First-principles data

Formula; System; Theory; Remark; Bader charge of O (ground state) [e]
CH3-functionalized a-SiO2 with 4.1 Si-CH3 sites per nm²; "O atom (in O4Ru; bonded to Ru, and to C of the surface) of reacted RuO4 (turned into CH3O4Ru (with CH3 from the slab, on Si)), coverage 0.69 per nm²"; r²SCAN on r²SCAN+rVV10 geometries; "one small patch, and a learned potential made the glass; other products may be lower"; -0.89